Simulation summary

- Cu₂HgO₄ (C2/m), gap: HSE06, wavelength: 207, period: 83, width: 25, height: 125: Meep, on r2SCAN with the gap of HSE06 207 nm extinction ratio as a wire-grid polarizer 18.5 dB, TM transmittance of the wire-grid polarizer at 207 nm 47 %